Computed values

Q: What does HISS + transition-state theory with r²SCAN prefactors give for oxygen vacancy in amorphous gallium–zinc oxide (Ga:Zn atomic ratio 5:1) (174-atom sample no. 2) (remark: a learned potential made the glass; not checked against measurements)?
A: The log₁₀(D / cm² s⁻¹) at 100 °C for EF = E_CBM, including trapping at q = 0 is -42.2, the log₁₀(D / cm² s⁻¹) at 200 °C for EF = E_CBM, including trapping at q = 0 is -33.3, the log₁₀(D / cm² s⁻¹) at 300 °C for EF = E_CBM, including trapping at q = 0 is -27.5 and the log₁₀(D / cm² s⁻¹) at 400 °C for EF = E_CBM, including trapping at q = 0 is -23.4.

Task: estimate the r²SCAN ΔSCF on r²SCAN+rVV10 geometries result for an O atom (bonded to C and Si, and to Si of the surface) of intact adsorbed SiMe3(OMe) on pristine NiSi(010) in the Pnma setting with b as the smallest lattice parameter (coverage 0.89 per nm²) (remark: not checked against measurements; the thin slab distorts; the surface is metastable, as it has a lower form).
Answer: core-level O 1s binding-energy shift (relative to O bonded to C and Si in gaseous SiMe3(OMe), after adding the adsorbate-free surface's work function) 1.00 eV, initial-state part of the O 1s shift (relative to O bonded to C and Si in gaseous SiMe3(OMe), after adding the adsorbate-free surface's work function) 3.63 eV and final-state (screening) part of the O 1s shift (relative to O bonded to C and Si in gaseous SiMe3(OMe), after adding the adsorbate-free surface's work function) -2.63 eV

Q: What does r2SCAN meta-GGA give for a Ga atom (neighbours O at 1.83, 1.87, 1.91 and 1.97 Å; nearest metal Zn at 3.14 Å; 4.42 Å from the defect) at an O vacancy (charge +1; the missing O was bonded to 2 Ga and 1 Zn; nearest metals Ga at 1.7 Å, Ga at 1.7 Å, Zn at 2.0 Å, Zn at 3.1 Å and Zn at 3.5 Å) in amorphous In-Ga-Zn-O (In:Ga:Zn = 1:3:6) (remark: not checked against measurements; a learned potential made the glass; this method's Ga and In couplings were 30 to 70% too small in two measured radicals; the isotropic part lacks core polarization; this form is never the stable one in HSE06)?
A: The isotropic component of the ⁶⁹Ga hyperfine coupling tensor is 155 MHz, the smallest-magnitude principal component of the ⁶⁹Ga HFC tensor is 150 MHz, the ⁶⁹Ga hyperfine principal value (intermediate in magnitude) is 150 MHz and the ⁶⁹Ga hyperfine coupling Azz (largest-magnitude principal value) is 164 MHz.

Q: What does ωB97X-D3(BJ) give for the transition structure for formation of AlH(CH3)2 and CH3SiH2SiH3 via gas-phase ligand exchange of Al(CH3)3 with Si2H6 (singlet path)?
A: The r_Si–C (forming bond) is 2.24 Å and the BO_Mayer(Si–C) of the forming bond is 0.56.

Task: estimate the RPBE on r²SCAN+rVV10 geometries result for a metal-ferroelectric-metal stack of (001)-oriented P4mm BaTiO3 and Ag(001) electrodes at zero bias (17 cation planes thick, ending in BaO, fcc Ag strained to fit the film, abrupt single-domain model) (remark: not checked against measurements; sensitive to the k-mesh).
Answer: through-thickness electric field in the film (positive along P, negative against it) -2.4 MV/cm

Task: estimate the HISS result for a single N2 molecule in an interstitial position in amorphous Ga2O3 (mean over sites beside voids, Fermi level at the conduction band minimum, against N2 gas) (remark: a learned potential made the glass; not checked against measurements; without dispersion).
Answer: E_form, charge state 0 1.00 eV

Task: estimate the harmonic transition-state theory on rev-vdW-DF2 result for the reaction Mo(Cp)* + H* → Mo* + CpH* on Mo(111) (remark: this method missed its lab check on barriers; only an estimate, as no saddle converged).
Answer: log10 of the forward rate constant in s⁻¹ at 200 °C, per site at unit coverages -9.3, log10 of the forward rate constant in s⁻¹ at 300 °C, per site at unit coverages -5.5, log10 of the forward rate constant in s⁻¹ at 400 °C, per site at unit coverages -2.8 and log10 of the site-normalized backward rate constant in s⁻¹ at unit coverages, 300 °C 5.9

Q: What does r²SCAN+rVV10 give for a 2-atom W cluster on monolayer 1T-PtSe2 (lowest flat-lying form) (remark: the flat form isn't level)?
A: The shortest intracluster W–W distance is 2.26 Å, the distance to the nearest surface Se atom is 2.41 Å, the net Bader charge of the cluster is 1.06 e, the μ_spin(cluster), Hirshfeld is 0.6 Bohr magnetons and the E_adh, frozen free-cluster reference (positive = bound) is 3.22 eV.

Q: What does HSE06 on r²SCAN geometries give for Ge (Fd-3m) doped with 1.56 at.% substitutional Sb (6.8×10²⁰ cm⁻³) (periodic array of neutral dopants, at the undoped r2SCAN lattice, no spin-orbit coupling, conduction band edge taken at L) (remark: this method missed its lab check; the band edge that is followed isn't the host's outermost in this method)?
A: The computed Δ(EC − EV) of the pristine host with the same density n of jellium-compensated electrons is -0.028 eV.

Q: What does r2SCAN meta-GGA give for an O atom (bonded to 2 Ga and 1 Zn; 4.00 Å from the defect) at interstitial H (charge +1; as a hydroxyl; nearest metals Zn at 2.2 Å, Ga at 2.5 Å, Ga at 2.8 Å, Zn at 2.8 Å and In at 3.0 Å) in amorphous In-Ga-Zn-O (In:Ga:Zn = 3:1:2) (remark: such values missed their lab check; a learned potential made the glass)?
A: The ¹⁷O QCC (C_Q) is 4.65 MHz and the EFG asymmetry parameter η is 0.59.

Task: estimate the HSE06 on r²SCAN geometries result for an O atom (bonded to 3 In and 1 Ga; to 2 In and 1 Ga without the defect; 2.51 Å from the defect) at an O vacancy holding two H (charge 0; as two H on metals; the missing O was bonded to 1 In and 2 Ga; nearest metals Ga at 1.9 Å, Ga at 2.0 Å, In at 2.2 Å, In at 3.2 Å and Ga at 3.2 Å) in amorphous In-Ga mixed oxide with a molar In-to-Ga ratio of 1:1 (remark: such values missed their lab check; a learned potential made the glass).
Answer: ¹⁷O QCC (C_Q) 1.93 MHz

Task: estimate the HSE06+rVV10 on r²SCAN+rVV10 geometries result for Ta single atom + 21.8° 5/7 tilt GB (N-N bonds) in free-standing h-BN monolayer (remark: not checked against measurements).
Answer: cross-layer diffusion barrier from the global-minimum site 4.61 eV